* Ca₄Sr₄Ba₄H₅F₁₉ (space group No. 111), Na(Ca) defect: r²SCAN, against HSE06's band edges donor ionisation energy (EC − ED) 2.26 eV, acceptor ionization energy 2.50 eV, ionisation energy of the defect's deepest level with respect to the closer band edge 2.26 eV
* HgBaS₂ (space group No. 26): r²SCAN+rVV10 volumetric mass density 6.01 g cm⁻³, energy relative to competing phases -24 meV per atom, cohesive energy (E_coh) 3.68 eV per atom [experiment: density 5.92 g/cm³ (measured density)]